1. Ni(001)/WO3(001) (monoclinic tungsten trioxide type): r²SCAN+rVV10 (remark: this method failed a lab check: a work of adhesion's change between two substrates) interfacial work of separation 1.16 J m-2, effective work of adhesion min(W_sep, 2γ_metal) 1.16 J m-2, equilibrium wetting angle θeq 127 deg
2. Fe on a β-Ga2O3(010) substrate: r²SCAN with HSE06 band edges (remark: this method failed its lab check) n-type Schottky barrier 0.58 eV, p-type Schottky barrier 3.60 eV